Computed values

(100) cleavage through a layer of interstitial H in cubic TiN [Fm-3m] (H coverage 2.79 nm⁻², i.e. 1 per 4 surface primitive cells, neutral supercell, cut at a 2.12 Å interplanar spacing, both faces Ti/N-terminated, pre-cleavage state with H embedded in the bulk) was studied in r2SCAN meta-GGA, where its Bader charge on H equals -0.37 e, its d_min(H-Ti) equals 1.796 Å and its elongation along the sheet normal equals 0.07 Å.
the H_O centre in a-In2O3 computed in 150-atom cells (q = 0, H–In = 2.00 and 2.03 Å, nearest O at 2.63 Å from H) was studied in r2SCAN meta-GGA (remark: a learned potential made the glass), where its Bader charge of H equals -0.50 e.
Within r2SCAN meta-GGA, single hydrogen atom at an oxygen vacancy site in amorphous In-Ga-Mg oxide, cation ratio In:Ga:Mg = 1:1:1 (q = 0, H–In = 1.86 and 2.04 Å, nearest O at 2.57 Å from H) (remark: a learned potential made the glass) is found to have a Bader charge of H of -0.44 e.
Cleavage through a sheet of interstitial H in the (100) plane of Mo [Im-3m] (2.52 H per nm² or 1 per 4 primitive cells of the plane, neutral cell, cut between atomic planes 1.58 Å apart, with H in the crystal before cleaving) was studied in r2SCAN meta-GGA (remark: r2SCAN probably overstates the clean faces' magnetism), where its Bader charge on H equals -0.54 e and its d_min(H-Mo) equals 1.836 Å.
interstitial hydrogen in amorphous indium tungsten zinc oxide (In:W:Zn = 3:1:2) (one H–Zn bond (1.81 Å) and one H–In bond (2.29 Å), first O neighbour of H at 2.32 Å, defect in the 0 charge state) was studied in r2SCAN meta-GGA (remark: a learned potential made the glass), where its Bader charge of H equals -0.13 e.